Formula  Symmetry  System  Method  Phonon mean-free-path at a normalised accumulated thermal conductivity of 0.5 at 300 K (Peierls–Boltzmann equation, ML interatomic potential) [nm]
Be2Sr2AsP3  Imm2  temperature: 300  Boltzmann equation in PET-OMAD (on a structure that the potential relaxed and DFT didn't)  11.2